Task: estimate the DFT (r2SCAN) result for CaMn6As4 (calcium manganese arsenide) (P-6m2).
Answer: D(E_F) 0.098 per eV per atom

Task: estimate the DFT (r2SCAN) result for TaFeCoGa intermetallic (F-43m).
Answer: D(E_F) 0.28 per eV per atom

Q: What does DFT (r2SCAN) give for Fe5IrPt2 intermetallic (I4/mmm)?
A: The D(E_F) is 0.76 per eV per atom.

Q: What does DFT (r2SCAN) give for ZnV4AsN2 (P-6m2)?
A: The D(E_F) is 0.55 per eV per atom.